DFT results

Calculations on barium tungstate (space group Cmc2_1) with G₀W₀@r²SCAN (with r²SCAN's spin-orbit coupling added) yield a computed min. direct gap (G0W0, incl. SOC) of 3.98 eV and a computed E_g,dir − E_g (G0W0+SOC) of 0.24 eV.